Simulation summary

PBEsol (partly with r²SCAN force constants) + T-matrix and Boltzmann transport predicts that In on Si's site in β-Si3N4 (space group P63/m) (charge -1, no free-carrier scattering, 1e20 defects/cm³, averaged over directions) (remark: the same calculation in r2SCAN missed its lab check on dopants that give free carriers; the defect's scattering is probably a little low; may not be converged in the phonon mesh; this method makes the pure crystal's conductivity far too high) has a 300 K thermal resistivity rise due to defects of 13 m K/kW.